Simulation summary

SiCO₄ [C2] / r²SCAN+rVV10 / formation energy -2.2 eV per atom
NiBe₂ [Pnma] / r2SCAN / formation energy -0.3 eV per atom